Computed values

Within r2SCAN, harmonic, AlRh(BO3)2 (space group R-3, rhombohedral) (element: Al) is found to have an RMS displacement of Al along one axis at 298 K (r2SCAN) of 0.055 Å.